{"compound": "TlH2N", "space_group": "#11", "system": "+1% equibiaxial strain in (001)", "method": "r2SCAN+rVV10", "remark": "doubtful: a label or description may not fit the structure that was computed", "electron effective mass [electron masses]": 0.34}